Calculated properties

At the transition-state theory on rev-vdW-DF2//r2SCAN+rVV10 (no better than guessing on published processes) level, the initial uptake of MoCl5 with no inhibitor on amorphous Si3N4 with 4.3 NH2/nm² and 4.3 NH/nm² vs amorphous SiO2 with 4.1 OH/nm² (precursor partial pressure 10 Pa) (remark: this method missed its lab check on sticking probabilities; first steps on ideal surfaces, not a film's selectivity; one patch of a glass that a learned potential made; the slab has a lower form; this approach missed its lab check on selectivity; uptake on Si3N4 may be too high; uptake on SiO2 may be too low) shows a log10 of the uptake rate ratio of Si3N4 to SiO2 at 250 °C of 2.0 and a log10 of the uptake rate ratio of Si3N4 to SiO2 at 400 °C of 2.0.